Computed values

Q: What does rev-vdW-DF2 give for the PFO adsorbate on Co(0001)?
A: The shortest O-Co distance (adsorbate O, surface Co) is 2.06 Å, the shortest P-Co distance (adsorbate P, surface Co) is 2.16 Å, the r(O–P) within the adsorbate is 1.54 Å and the r(P–F) within the adsorbate is 1.59 Å.